Simulation summary

Compound, Symmetry, Case, Theory, Remark, Result
Cs2NaYCl6, Fm-3m, "neutral H interstitial, 30-atom cell, from the pure elements", LDA, doubtful: it includes the strain energy of another functional's geometry, defect formation enthalpy ΔHf 2.49 eV
LaAlB2O6, R-3, "Ti substituting for La, 1 in 4", HSE06, doubtful, calculated widest gap in the density of states around EF 3.286 eV